* CaSrTi2O6 (P4mm): PBEsol lowest zone-center optical phonon frequency (negative if imaginary) -46.13 1/cm, mean high-frequency relative permittivity 6.004, isotropically averaged refractive index n(λ → ∞) 2.450, double refraction (n$_{e}$ − n$_{o}$) -0.084
* half-Heusler VFeSb: r²SCAN lowest zone-center optical phonon frequency (negative if imaginary) 225.4 1/cm